Relaxed structures from a DFT study of atomic O adsorbed on Ru(0001) precovered with 1.9 (MeCp) per nm²

They can include metastable forms and reference structures, such as a clean host or a free molecule. Learned potentials proposed many of the starting structures, and made any amorphous part.

A slab (C18H21ORu100), relaxed in rev-vdW-DF2 with the first 50 atoms held:
140
Lattice="13.5531 0 0 -6.7765 11.7373 0 0 0 22.5" pbc="T T F"
Ru 0 1.565 6
Ru 2.711 1.565 6
Ru 5.421 1.565 6
Ru 8.132 1.565 6
Ru 10.842 1.565 6
Ru -1.355 3.912 6
Ru 1.355 3.912 6
Ru 4.066 3.912 6
Ru 6.777 3.912 6
Ru 9.487 3.912 6
Ru -2.711 6.26 6
Ru 0 6.26 6
Ru 2.711 6.26 6
Ru 5.421 6.26 6
Ru 8.132 6.26 6
Ru -4.066 8.607 6
Ru -1.355 8.607 6
Ru 1.355 8.607 6
Ru 4.066 8.607 6
Ru 6.776 8.607 6
Ru -5.421 10.955 6
Ru -2.711 10.955 6
Ru 0 10.955 6
Ru 2.711 10.955 6
Ru 5.421 10.955 6
Ru 1.355 0.782 8.138
Ru 4.066 0.782 8.138
Ru 6.777 0.782 8.138
Ru 9.487 0.782 8.138
Ru 12.198 0.782 8.138
Ru 0 3.13 8.138
Ru 2.711 3.13 8.138
Ru 5.421 3.13 8.138
Ru 8.132 3.13 8.138
Ru 10.843 3.13 8.138
Ru -1.355 5.477 8.138
Ru 1.355 5.477 8.138
Ru 4.066 5.477 8.138
Ru 6.777 5.477 8.138
Ru 9.487 5.477 8.138
Ru -2.711 7.825 8.138
Ru 0 7.825 8.138
Ru 2.711 7.825 8.138
Ru 5.421 7.825 8.138
Ru 8.132 7.825 8.138
Ru -4.066 10.172 8.138
Ru -1.355 10.172 8.138
Ru 1.355 10.172 8.138
Ru 4.066 10.172 8.138
Ru 6.777 10.172 8.138
Ru 8.133 6.258 10.23
Ru 5.424 10.952 10.241
Ru -0.006 1.569 10.283
Ru 2.721 1.564 10.262
Ru 5.417 1.558 10.271
Ru 8.13 1.557 10.274
Ru 10.834 1.563 10.272
Ru -1.361 3.918 10.283
Ru 1.351 3.925 10.275
Ru 4.058 3.907 10.263
Ru 6.772 3.925 10.299
Ru 9.488 3.927 10.281
Ru -2.723 6.258 10.275
Ru -0.003 6.263 10.258
Ru 2.711 6.262 10.263
Ru 5.434 6.252 10.298
Ru -4.076 8.603 10.309
Ru -1.347 8.603 10.273
Ru 1.36 8.612 10.272
Ru 4.061 8.61 10.281
Ru 6.786 8.596 10.29
Ru -5.417 10.959 10.271
Ru -2.705 10.954 10.27
Ru -0.003 10.96 10.26
Ru 2.715 10.961 10.266
Ru 1.361 0.768 12.337
Ru 6.766 0.781 12.324
Ru -0.026 3.135 12.313
Ru 8.111 3.083 12.318
Ru 5.455 3.156 12.32
Ru 10.82 3.168 12.323
Ru 4.106 5.481 12.331
Ru 2.743 7.806 12.333
Ru 5.37 7.827 12.329
Ru -2.693 7.86 12.322
Ru -4.057 10.129 12.333
Ru 6.799 10.126 12.327
Ru -1.344 10.179 12.323
Ru 1.329 10.209 12.316
Ru 4.081 0.774 12.446
Ru 12.176 0.789 12.362
Ru 2.736 3.121 12.374
Ru 6.698 5.437 12.413
Ru 9.545 5.423 12.395
Ru -1.368 5.478 12.44
Ru 1.352 5.475 12.367
Ru 0.005 7.858 12.37
Ru 8.123 7.911 12.41
Ru 4.069 10.161 12.37
Ru 9.465 0.811 12.462
O 8.143 6.257 13.533
C 1.696 2.196 14.415
C 1.054 6.976 14.418
C 5.012 11.078 14.414
C 3.124 0.344 14.529
C 1.71 0.741 14.459
C 11.695 0.796 14.475
C 3.057 2.693 14.497
C -0.589 5.301 14.54
C 0.872 5.533 14.476
C -1.247 6.58 14.516
C -0.231 7.654 14.508
C 3.679 10.503 14.473
C 2.736 11.64 14.539
C 10.255 1.133 14.578
C 3.954 1.515 14.592
H 0.822 2.784 14.716
H 1.987 7.459 14.734
H 5.901 10.522 14.731
H -2.252 6.746 14.913
H -3.34 11.11 14.92
H 0.934 0.166 14.966
H 12.436 1.384 15.026
H 10.291 3.277 14.964
H 3.319 3.63 14.995
H -1.027 4.42 15.013
H 1.578 4.908 15.026
H -1.34 9.436 15.046
H 3.486 9.557 14.982
H 1.739 11.551 14.976
H 5.85 2.451 15.086
H 5.843 0.677 15.239
H 8.715 2.511 15.236
H 0.425 9.598 15.183
C 9.801 2.357 15.329
C -0.416 8.903 15.329
C 5.236 1.585 15.382
H 10.05 2.246 16.401
H -0.478 8.654 16.406
H 5.003 1.684 16.459

A slab (C18H21ORu100), relaxed in rev-vdW-DF2 with the first 50 atoms held:
140
Lattice="13.5531 0 0 -6.7765 11.7373 0 0 0 22.5" pbc="T T F"
Ru 0 1.565 6
Ru 2.711 1.565 6
Ru 5.421 1.565 6
Ru 8.132 1.565 6
Ru 10.842 1.565 6
Ru -1.355 3.912 6
Ru 1.355 3.912 6
Ru 4.066 3.912 6
Ru 6.777 3.912 6
Ru 9.487 3.912 6
Ru -2.711 6.26 6
Ru 0 6.26 6
Ru 2.711 6.26 6
Ru 5.421 6.26 6
Ru 8.132 6.26 6
Ru -4.066 8.607 6
Ru -1.355 8.607 6
Ru 1.355 8.607 6
Ru 4.066 8.607 6
Ru 6.776 8.607 6
Ru -5.421 10.955 6
Ru -2.711 10.955 6
Ru 0 10.955 6
Ru 2.711 10.955 6
Ru 5.421 10.955 6
Ru 1.355 0.782 8.138
Ru 4.066 0.782 8.138
Ru 6.777 0.782 8.138
Ru 9.487 0.782 8.138
Ru 12.198 0.782 8.138
Ru 0 3.13 8.138
Ru 2.711 3.13 8.138
Ru 5.421 3.13 8.138
Ru 8.132 3.13 8.138
Ru 10.843 3.13 8.138
Ru -1.355 5.477 8.138
Ru 1.355 5.477 8.138
Ru 4.066 5.477 8.138
Ru 6.777 5.477 8.138
Ru 9.487 5.477 8.138
Ru -2.711 7.825 8.138
Ru 0 7.825 8.138
Ru 2.711 7.825 8.138
Ru 5.421 7.825 8.138
Ru 8.132 7.825 8.138
Ru -4.066 10.172 8.138
Ru -1.355 10.172 8.138
Ru 1.355 10.172 8.138
Ru 4.066 10.172 8.138
Ru 6.777 10.172 8.138
Ru 10.845 1.563 10.238
Ru 1.353 8.615 10.236
Ru 0.005 1.574 10.281
Ru 2.718 1.569 10.27
Ru 5.418 1.569 10.276
Ru 8.135 1.57 10.263
Ru -1.361 3.919 10.277
Ru 1.367 3.905 10.254
Ru 4.065 3.909 10.27
Ru 6.777 3.914 10.282
Ru 9.477 3.908 10.274
Ru -2.715 6.26 10.279
Ru -0.008 6.272 10.281
Ru 2.714 6.265 10.285
Ru 5.421 6.26 10.276
Ru 8.129 6.263 10.278
Ru -4.064 8.611 10.261
Ru -1.354 8.611 10.272
Ru 4.064 8.601 10.285
Ru 6.773 8.611 10.266
Ru -5.42 10.951 10.287
Ru -2.725 10.954 10.267
Ru 0.011 10.955 10.298
Ru 2.702 10.951 10.28
Ru 5.424 10.956 10.272
Ru 1.342 0.77 12.315
Ru 4.096 0.806 12.323
Ru 6.783 0.791 12.322
Ru 12.218 0.751 12.319
Ru 0.003 3.125 12.344
Ru 5.411 3.125 12.327
Ru -1.367 5.524 12.325
Ru 4.102 5.506 12.321
Ru 6.758 5.492 12.327
Ru 9.485 5.495 12.319
Ru 5.403 7.827 12.339
Ru 8.102 7.811 12.331
Ru 4.127 10.178 12.325
Ru 6.737 10.182 12.324
Ru 9.488 0.764 12.371
Ru 10.822 3.135 12.36
Ru 1.371 5.449 12.353
Ru -2.694 7.836 12.369
Ru -0.023 7.801 12.377
Ru 2.791 7.794 12.391
Ru -4.095 10.19 12.425
Ru -1.381 10.224 12.412
Ru 1.364 10.213 12.38
Ru 2.722 3.132 12.466
Ru 8.105 3.159 12.461
O 1.393 8.595 13.577
C 10.447 1.692 14.417
C 0.275 4.564 14.419
C 9.119 1.112 14.478
C 8.168 2.241 14.54
C 0.367 3.113 14.47
C 10.346 3.146 14.47
C 1.602 5.137 14.492
C -2.685 8.407 14.48
C -3.906 9.232 14.54
C -1.548 9.346 14.497
C -3.524 10.618 14.533
C -2.047 10.69 14.52
C 1.806 2.795 14.555
C 8.902 3.477 14.571
C 2.562 4.014 14.603
H 7.966 7.819 14.63
H 11.34 1.141 14.728
H -0.628 5.122 14.694
H -0.555 9.064 14.849
H -1.493 11.531 14.94
H 8.923 0.156 14.969
H 2.17 1.862 14.989
H 7.17 2.14 14.972
H -0.382 2.501 14.976
H 11.081 3.743 15.018
H 4.42 5.06 15.02
H 8.992 5.609 14.965
H 1.797 6.109 14.951
H -4.15 11.393 14.977
H -2.635 7.479 15.061
H 4.501 3.296 15.247
H 7.382 4.895 15.201
C 8.377 8.716 15.153
H 7.584 9.477 15.159
C 8.46 4.707 15.319
C 3.852 4.177 15.361
H 8.572 8.386 16.192
H 3.63 4.317 16.436
H 8.684 4.59 16.397

A slab (C18H21ORu100), relaxed in rev-vdW-DF2 with the first 50 atoms held:
140
Lattice="13.5531 0 0 -6.7765 11.7373 0 0 0 22.5" pbc="T T F"
Ru 0 1.565 6
Ru 2.711 1.565 6
Ru 5.421 1.565 6
Ru 8.132 1.565 6
Ru 10.842 1.565 6
Ru -1.355 3.912 6
Ru 1.355 3.912 6
Ru 4.066 3.912 6
Ru 6.777 3.912 6
Ru 9.487 3.912 6
Ru -2.711 6.26 6
Ru 0 6.26 6
Ru 2.711 6.26 6
Ru 5.421 6.26 6
Ru 8.132 6.26 6
Ru -4.066 8.607 6
Ru -1.355 8.607 6
Ru 1.355 8.607 6
Ru 4.066 8.607 6
Ru 6.776 8.607 6
Ru -5.421 10.955 6
Ru -2.711 10.955 6
Ru 0 10.955 6
Ru 2.711 10.955 6
Ru 5.421 10.955 6
Ru 1.355 0.782 8.138
Ru 4.066 0.782 8.138
Ru 6.777 0.782 8.138
Ru 9.487 0.782 8.138
Ru 12.198 0.782 8.138
Ru 0 3.13 8.138
Ru 2.711 3.13 8.138
Ru 5.421 3.13 8.138
Ru 8.132 3.13 8.138
Ru 10.843 3.13 8.138
Ru -1.355 5.477 8.138
Ru 1.355 5.477 8.138
Ru 4.066 5.477 8.138
Ru 6.777 5.477 8.138
Ru 9.487 5.477 8.138
Ru -2.711 7.825 8.138
Ru 0 7.825 8.138
Ru 2.711 7.825 8.138
Ru 5.421 7.825 8.138
Ru 8.132 7.825 8.138
Ru -4.066 10.172 8.138
Ru -1.355 10.172 8.138
Ru 1.355 10.172 8.138
Ru 4.066 10.172 8.138
Ru 6.777 10.172 8.138
Ru 4.071 8.606 10.248
Ru -0.003 1.565 10.255
Ru 2.709 1.573 10.276
Ru 5.431 1.565 10.28
Ru 8.126 1.565 10.285
Ru 10.847 1.561 10.281
Ru -1.351 3.909 10.268
Ru 1.362 3.919 10.265
Ru 4.074 3.906 10.278
Ru 6.772 3.908 10.258
Ru 9.479 3.919 10.29
Ru -2.712 6.264 10.276
Ru 0.003 6.254 10.279
Ru 2.711 6.266 10.294
Ru 5.429 6.266 10.283
Ru 8.13 6.26 10.255
Ru -4.06 8.608 10.257
Ru -1.352 8.603 10.28
Ru 1.361 8.594 10.284
Ru 6.776 8.59 10.298
Ru -5.417 10.963 10.264
Ru -2.707 10.958 10.265
Ru -0.01 10.965 10.255
Ru 2.716 10.957 10.282
Ru 5.412 10.951 10.28
Ru 4.069 0.803 12.314
Ru 9.514 0.792 12.322
Ru 5.403 3.136 12.332
Ru 8.111 3.112 12.327
Ru 10.817 3.127 12.316
Ru 2.75 3.157 12.341
Ru 4.054 5.408 12.33
Ru -1.336 5.486 12.326
Ru 1.373 5.525 12.341
Ru -2.705 7.831 12.334
Ru -0.005 7.764 12.344
Ru -4.07 10.171 12.306
Ru 1.334 10.193 12.337
Ru 6.813 10.183 12.311
Ru 1.374 0.771 12.354
Ru 12.196 0.765 12.445
Ru -0.016 3.146 12.369
Ru 6.765 5.48 12.437
Ru 9.499 5.464 12.36
Ru 2.663 7.775 12.403
Ru 5.429 7.814 12.372
Ru 8.117 7.844 12.389
Ru -1.386 10.173 12.361
Ru 4.053 10.245 12.391
Ru 6.784 0.781 12.48
O 4.045 8.638 13.583
C 1.093 2.223 14.412
C 9.161 6.966 14.431
C -0.083 9.636 14.412
C 13.202 0.384 14.51
C 1.079 0.764 14.485
C 12.395 1.573 14.548
C -0.258 2.744 14.49
C 7.752 5.101 14.511
C 9.176 5.502 14.489
C 6.919 6.269 14.545
C 7.799 7.457 14.504
C 1.127 10.435 14.47
C -1.24 10.502 14.495
C 6.05 0.145 14.584
C 7.483 0.109 14.608
H 1.97 2.808 14.72
H -0.106 8.571 14.679
H -3.527 7.557 14.755
H 7.434 4.135 14.908
H 2.042 10.062 14.939
H 6.094 11.161 14.916
H 5.473 0.963 15.018
H 9.362 1.128 14.959
H 11.414 1.614 15.019
H -0.486 3.682 14.997
H 5.923 6.29 14.991
H 7.535 8.388 15.009
H -2.172 10.194 14.971
H -4.652 10.685 15.039
H 10.223 3.707 15.099
H 3.099 0.433 15.166
H -2.351 5.195 15.173
C 2.091 0.017 15.315
C 10.194 4.783 15.341
C 8.339 1.08 15.37
H 7.922 2.096 15.351
H 1.845 0.086 16.392
H 8.42 0.752 16.424
H 9.952 4.886 16.416

A slab (C18H21ORu100), relaxed in rev-vdW-DF2 with the first 50 atoms held:
140
Lattice="13.5531 0 0 -6.7765 11.7373 0 0 0 22.5" pbc="T T F"
Ru 0 1.565 6
Ru 2.711 1.565 6
Ru 5.421 1.565 6
Ru 8.132 1.565 6
Ru 10.842 1.565 6
Ru -1.355 3.912 6
Ru 1.355 3.912 6
Ru 4.066 3.912 6
Ru 6.777 3.912 6
Ru 9.487 3.912 6
Ru -2.711 6.26 6
Ru 0 6.26 6
Ru 2.711 6.26 6
Ru 5.421 6.26 6
Ru 8.132 6.26 6
Ru -4.066 8.607 6
Ru -1.355 8.607 6
Ru 1.355 8.607 6
Ru 4.066 8.607 6
Ru 6.776 8.607 6
Ru -5.421 10.955 6
Ru -2.711 10.955 6
Ru 0 10.955 6
Ru 2.711 10.955 6
Ru 5.421 10.955 6
Ru 1.355 0.782 8.138
Ru 4.066 0.782 8.138
Ru 6.777 0.782 8.138
Ru 9.487 0.782 8.138
Ru 12.198 0.782 8.138
Ru 0 3.13 8.138
Ru 2.711 3.13 8.138
Ru 5.421 3.13 8.138
Ru 8.132 3.13 8.138
Ru 10.843 3.13 8.138
Ru -1.355 5.477 8.138
Ru 1.355 5.477 8.138
Ru 4.066 5.477 8.138
Ru 6.777 5.477 8.138
Ru 9.487 5.477 8.138
Ru -2.711 7.825 8.138
Ru 0 7.825 8.138
Ru 2.711 7.825 8.138
Ru 5.421 7.825 8.138
Ru 8.132 7.825 8.138
Ru -4.066 10.172 8.138
Ru -1.355 10.172 8.138
Ru 1.355 10.172 8.138
Ru 4.066 10.172 8.138
Ru 6.777 10.172 8.138
Ru 4.06 8.606 10.227
Ru -0.007 1.572 10.271
Ru 2.705 1.563 10.274
Ru 5.426 1.561 10.284
Ru 8.132 1.562 10.263
Ru 10.841 1.569 10.279
Ru -1.36 3.913 10.259
Ru 1.361 3.914 10.265
Ru 4.074 3.903 10.269
Ru 6.773 3.911 10.264
Ru 9.479 3.912 10.265
Ru -2.703 6.253 10.28
Ru 0.004 6.26 10.27
Ru 2.712 6.277 10.315
Ru 5.421 6.263 10.271
Ru 8.135 6.26 10.284
Ru -4.059 8.607 10.274
Ru -1.361 8.608 10.257
Ru 1.365 8.606 10.289
Ru 6.774 8.602 10.281
Ru -2.714 10.947 10.272
Ru -5.407 10.959 10.255
Ru -0.008 10.954 10.276
Ru 2.712 10.955 10.286
Ru 5.407 10.96 10.293
Ru 6.793 0.748 12.326
Ru 4.093 0.762 12.308
Ru 9.486 0.752 12.336
Ru 12.149 0.765 12.324
Ru 2.711 3.125 12.318
Ru 8.14 3.101 12.319
Ru 1.356 5.522 12.335
Ru 9.47 5.483 12.322
Ru -2.699 7.833 12.325
Ru 8.132 7.79 12.323
Ru 0.014 7.864 12.33
Ru -1.34 10.151 12.329
Ru 1.299 10.206 12.334
Ru 6.804 10.174 12.333
Ru 1.384 0.777 12.377
Ru -0.006 3.127 12.362
Ru 5.43 3.083 12.432
Ru 10.839 3.131 12.431
Ru 4.038 5.426 12.406
Ru -1.356 5.511 12.373
Ru 6.762 5.484 12.374
Ru 2.628 7.798 12.41
Ru 5.469 7.806 12.372
Ru 4.042 10.247 12.394
Ru -4.057 10.155 12.456
O 4.054 8.629 13.552
C -0.332 4.679 14.429
C -6.443 11.599 14.43
C 1.697 0.351 14.501
C 11.599 2.982 14.528
C -0.494 3.232 14.473
C 4.684 3.344 14.52
C 6.091 3.645 14.548
C 10.927 4.256 14.508
C 3.933 4.621 14.495
C 6.256 5.112 14.481
C -1.622 5.34 14.513
C 4.9 5.687 14.485
C -5.03 9.739 14.54
C 7.113 10.147 14.463
C -4.189 10.902 14.599
H 13.013 0.449 14.725
H 0.59 5.187 14.741
H 8.127 2.881 14.767
H 4.687 6.694 14.845
H 9.925 4.412 14.913
H 2.942 4.725 14.939
H -4.723 8.764 14.925
H 6.304 9.572 14.919
H 4.53 0.036 15.043
H 1.956 1.282 15.013
H 11.169 2.093 14.991
H 4.273 2.433 14.959
H 0.212 2.611 15.03
H -2.756 7.12 15.001
H 7.053 5.591 15.062
H 6.856 1.712 15.171
C 7.119 2.778 15.221
H -0.993 7.303 15.167
C -1.83 6.602 15.309
H -2.334 10.023 15.288
C -2.905 10.958 15.384
H 7.216 3.074 16.284
H -1.912 6.37 16.388
H -3.129 11.124 16.455
